{"formula": "tetragonal Sr4Sb2S", "sg": "I-42d, no. 122", "xc": "r²SCAN+rVV10", "bulk modulus [GPa]": 35}